| compound | system | theory | remark | Bader charge of N (ground state) [e] | Bader charge of N (with the core hole, counting its charge) [e] | adsorbate's gain of Bader electrons with the core hole (which overstates the charge transfer) | range of the initial-state N 1s shifts over the like atoms (highest less lowest) [eV] |
|---|---|---|---|---|---|---|---|
| non-crystalline Si₃N₄ functionalized with NH₂ at 4.3 groups/nm² and NH at 4.3 groups/nm² | N atom (bonded to 2 C and Hf; one of 3 alike) of intact adsorbed Hf(NMe2)4, at a coverage of 0.86/nm² | r2SCAN on r2SCAN+rVV10 geometries | one small patch, and a learned potential made the glass; the surface is metastable, as it has a lower form; a bond of the surface opens | -1.30 | -1.20 | 0.11 | 0.15 |